[r2SCAN shifted to the HSE06 gap] Ca3Fe2N4 (space group Imm2): computed absorption onset energy minus bandgap = 0.12 eV, energy at which direct absorption first reaches 10 per micrometre = 2.51 eV, absorption coefficient at 589 nm from direct transitions = 0.00 per μm, ideal solar cell efficiency for a 0.5 μm thick absorber with direct absorption only = 17.4 %
[r2SCAN+U] V3Sb(PO4)4 (space group Pm): modulus of the V atomic spin moment with SO coupling = 1.53 μ_B, net μ_spin (SOC) = 6.00 μB per formula unit
[r2SCAN+rVV10] RbInS2 (space group I4/mcm): formation energy per atom = -1.2 eV per atom
[r²SCAN] ScPt5Al (space group P4/mmm): average atomic basin volume of scandium from Bader analysis = 9.2 Å3, average atomic basin volume of platinum from Bader analysis = 19.7 Å3, average atomic basin volume of aluminum from Bader analysis = 4.3 Å3